Calculations on Pb substituting for Tl in Tl2TeCl2Br4 (space group C2/m) (1 in 8) with r2SCAN yield a substitution energy E_sub of 1.09 eV.
With r2SCAN, we obtain for In at the Sn position in Heusler Ru2SnZr (site fraction 1/8) a substitution energy E_sub of 0.45 eV.
Calculations on Zn at the Al position in Al2As5GaIn2 (space group I-4m2) (site fraction 1/6) with PET-OMat-S+D3(BJ) (machine-learned potential) yield a substitution energy E_sub of 0.82 eV.
Calculations on As at the Se position (site 3 of 3) in Nb2S5Se3W2 (space group P1) (site fraction 1/6) with rMS-RPBEl (remark: doubtful: it includes the strain energy of another functional's geometry) yield a substitution energy E_sub of 1.47 eV.